Simulation summary

## tantalum cobalt silicide TaCo6Si6 in P6/mmm
BEEF-vdW results
DOS within ~0.4 eV of EF: 0.605 states/eV per atom

## TiCo2Ni3Al4 in P4mm, Pb substituting for Al (site 3 of 4), 1 in 16
r2SCAN results
DOS within ~0.4 eV of EF: 0.646 states/eV per atom

## uranium osmium boride UOs3B2 in P6/mmm, neutral Os-on-U antisite defect, periodic cell with 36 atoms
r2SCAN results
DOS within ~0.4 eV of EF: 0.464 states/eV per atom
DOS spin polarization near EF: 17.43 %
net magnetic moment of the simulation cell (spin only): 4.211 μ_B
maximum local spin moment: 1.282 μ_B

## NpAu2Si2 in I4/mmm, neutral Si vacancy, 25-atom cell
r2SCAN results
DOS within ~0.4 eV of EF: 0.423 states/eV per atom
DOS spin polarization near EF: 29.96 %
net magnetic moment of the simulation cell (spin only): 19.62 μ_B
maximum local spin moment: 3.812 μ_B

## titanium tin sulfide TiSn3S8 in C2/m, Bi incorporated on the Sn sublattice (site 1 of 2), substitution level 1/6
rVV10 results
remark: doubtful: it relaxed to a cell whose proportions differ from the given one's by over 8%
DOS within ~0.4 eV of EF: 0.270 states/eV per atom

## Sc2GeSe in R-3m
r2SCAN-L results
DOS within ~0.4 eV of EF: 0.235 states/eV per atom

## lanthanum iron aluminum silicide La3FeAl3Si2 in P31m
BEEF-vdW results
DOS within ~0.4 eV of EF: 0.594 states/eV per atom

## Ca2AgIn5 intermetallic in I4/mmm, neutral In vacancy (next to 4 Ca and 8 In), periodic cell with 32 atoms
r2SCAN+SOC results
DOS within ~0.4 eV of EF: 0.465 states/eV per atom